Calculated properties

C6 Si5 (space group R-3c), (10-10) facet; r2SCAN meta-GGA; work function 5.0 eV
YB (space group R-3m), (0001) surface; r2SCAN+D4; work function 3.8 eV
hcp Al, (20-21) facet; r2SCAN meta-GGA; work function 4.2 eV; vs experiment: Al (phase not stated): work function 4.28 eV (electrode, literature value used for barrier calculation)
ordered Zr$_{0.5}$Ti$_{0.5}$Te$_{2}$ (space group P2/m), (001) facet; r2SCAN+rVV10; work function 5.0 eV
orthorhombic WB, (111) facet; r2SCAN meta-GGA; work function 4.8 eV
Ga3 Mg5 (space group I4/mcm), (321) facet; r2SCAN meta-GGA; work function 3.9 eV
La1 Pt2 Si2 (space group I4/mmm), (100) facet; r2SCAN meta-GGA; work function 3.9 eV
ordered Hf$_{2}$W$_{0.5}$Mo$_{0.5}$Te$_{2}$ (space group Cmmm), (010) facet; r2SCAN+rVV10; work function 3.9 eV